Simulation summary

| Crystal | Symmetry | Case | Theory | Remark | PAW-sphere p spin population of the atom [electrons] |
|---|---|---|---|---|---|
| alpha-Al<sub>2</sub>O<sub>3</sub> | R-3c | Ni<sub>Al</sub>, charge -2, spin 1/2, about C1 symmetry, nucleus: O with 3 Al at 1.79 to 1.90 Å and 1 Ni at 2.24 Å, 2.24 Å from the atom with the most spin | HSE06 | - | 0.015 |
| monoclinic ZrO2 | P21/c | Pt on Zr's site, charge -1, spin 1/2, about C1 symmetry, nucleus: O with 1 Pt at 2.12 Å and 3 Zr at 2.16 to 2.31 Å, 2.12 Å from the atom with the most spin | HSE06 | this charge is never the stable one | 0.008 |
| wurtzite AlN | P63mc | Y on Al's site next to a vacancy of Al, charge -2, spin 1/2, about Cs symmetry, nucleus: N with 3 Al at 1.81 to 2.06 Å and 1 Y at 2.17 Å, 2.91 Å from the atom with the most spin | HSE06 | - | 0.032 |
| monoclinic HfO<sub>2</sub> | - | Mg<sub>Hf</sub>-C<sub>O</sub> pair, charge 0, spin 1, on the O site with 3 Hf at a mean 2.08 Å, about C1 symmetry, nucleus: O with 4 Hf at 2.10 to 2.28 Å, 2.59 Å from the atom with the most spin | HSE06 | the ground state is unsure | 0.026 |